formula	symmetry	case	functional	remark	result
Hf3Al4C6	R-3m	-	PBEsol	-	lattice constant a 3.301 Å; lattice constant c 48.65 Å; density 7.762 g/cm³; mean distance to the nearest neighbour 2.109 Å
GaInTe2	I4/mcm	+1.2% isotropic strain within the (001) plane	PBEsol	-	energy relative to the unstrained cell 1.255 meV/atom; mean in-plane stress, positive in tension 0.616 GPa
Al2InN3	P-3m1	-2% biaxial strain in the (0001) plane	LDA	-	hole mass (harmonic mean over directions) 0.735 m_e
AlGaIn2As4	Fmm2	-	PBE	-	volume 26.4 Å³/atom
ZnMg3O4	Imm2	[100] axis strained uniaxially by +2%	rSCAN	-	theoretical smallest direct gap 3.262 eV
ZnPbSe2	P-6m2	-	PBE+D3	doubtful: it includes the strain energy of another functional's geometry	formation energy -0.39 eV/atom
Sn2OF2	C2/m	-1.6% isotropic strain within the (100) plane	LDA	-	theoretical band gap 2.34 eV
AgAuCa2	Fm-3m	-	PBE	-	density of states within about 0.2 eV of the Fermi level 0.645 states/eV per atom; mean Fermi velocity 6.662 10⁵ m/s